DFT results

Calculations on Li₂Mg₂Ga₅Al intermetallic (P4/mmm) with GGA-PBEsol yield an energy of formation of -0.17 eV/atom.